Benchmark for ScNi4Au (F-43m)

### Lattice constant a
| source | value | notes |
|---|---|---|
| r²SCAN | 6.755 Å | calculated |
| expt. | 6.828 Å | MgSnCu4 type, X-ray powder diffraction |